Ge2Mn2O5 in P-3m1, no. 164 | MS2 | magnetic moment: 0.6 μB per atom
RbVReO6 in Ima2 | r2SCAN | magnetic moment: 0.1 μB per atom
TiVO4 in I-4m2, no. 119 | LAK | magnetic moment: 0.2 μB per atom
Ni3Cu3InSn in Pmm2, no. 25 | AM05 | magnetic moment: 0.0 μB per atom
RhCoAl2 in P4/mmm | AM05 | magnetic moment: 0.0 μB per atom
FeIr2Ni in P-6m2, no. 187 | PBE | magnetic moment: 0.4 μB per atom
Mn3Ni2AgP3 in Amm2, no. 38 | LDA | magnetic moment: 0.7 μB per atom
Cr2S3 (chromium sesquisulfide) in R-3, no. 148 | LDA | magnetic moment: 0.0 μB per atom
Na3GdBr6 in R3, no. 146 | LDA | magnetic moment: 0.7 μB per atom
Na2MnFeO3 in P212121, no. 19 | PBE+U | magnetic moment: 0.1 μB per atom
LuCrO3 (lutetium chromite) in Pnma, no. 62, external pressure of 9 GPa | r2SCAN (remark: not the ground state) | magnetic moment: 0.6 μB per atom
cubic SrRuO3 in Pm-3m | LAK | magnetic moment: 0.5 μB per atom; vs lab value: SrRuO3 (orthorhombic): saturation moment per atom = 0.28 μB (low temperature)
Fe7W in Im-3m, no. 229 | LDA | magnetic moment: 1.7 μB per atom
TiRuO4 in P21/c, at 10 GPa | rSCAN | magnetic moment: 0.3 μB per atom
Mn2GaAl2Pb in P4mm, no. 99 | LDA | magnetic moment: 0.7 μB per atom
Na2FeO4 (sodium ferrate) in Cmcm, no. 63, ferromagnetic | PBE | magnetic moment: 0.3 μB per atom
VHfTaSe6 in P3m1, no. 156 | LDA | magnetic moment: 0.1 μB per atom
MnNiSeTe in P3m1, no. 156 | PBE | magnetic moment: 0.8 μB per atom
La2FeAlO6 in P4/mmm, no. 123 | PBEsol | magnetic moment: 0.3 μB per atom
Tl2VCS in P-6m2, no. 187 | r2SCAN | magnetic moment: 0.2 μB per atom
FePtPd6 in P4/mmm | LAK | magnetic moment: 0.7 μB per atom
FeB (iron monoboride) in Pnma, no. 62, [010] axis strained uniaxially by +2.4% | r2SCAN | magnetic moment: 0.8 μB per atom; vs lab value: unstrained FeB (FeB type, Pnma): saturation moment per atom = 0.56 μB (bulk magnetic measurements)
MnFe2PdNi8 in P4mm, no. 99, +1.5% strain along [001], no Poisson relaxation | PBE | magnetic moment: 1.2 μB per atom
LuNiFeO4 in R3m, -2% biaxial strain in the (0001) plane | PBE | magnetic moment: 0.7 μB per atom